With DFT (r2SCAN), we obtain for Li3Tm3ZrSe8 (lithium thulium zirconium selenide) (R-3m, #166) a volume per atom of 23.6 Å^3/atom.
With DFT (r2SCAN), we obtain for Ca3Al2Si3 (Cmcm) a volume per atom of 22.7 Å^3/atom.